formula; case; theory; remark; result
amorphous SiO2 with 4.1 OH per nm², carrying the product of O-H* + RuCpEt(CO)2 → O-Ru(C5H5)(CO)2* + C2H6; reaction Ru(C5H5)(CO)2* + H2 → RuH(CO)2* + CpH, simulation cell cross-section 1.45 nm²; r²SCAN+rVV10; "not checked against measurements; one patch of a glass that a learned potential made; other bonds change too; the precursor's own reaction is doubtful; the slab has a lower form"; "reaction energy from the separated reactants to the adsorbed products 1.03 eV; E_des of the gaseous product 0.27 eV"
V_O in low-density a-InGaZnO4 (5.24 g/cm³); 168-atom supercell, sample 8, EF at the CBM, referenced to ½O2; DD-PBE0; "a learned potential made the glass; not checked against measurements; corrected for the glass's own relaxation"; formation energy at the most stable site in charge state 0 2.76 eV
Ru(CH2C(CH)CH2) adsorbate on the Ru(10-15) slab; -; RPBE//rev-vdW-DF2; the same calculation in rev-vdW-DF2 missed its lab check; formation energy relative to Ru(s), CH4(g) and H2(g) 4.41 eV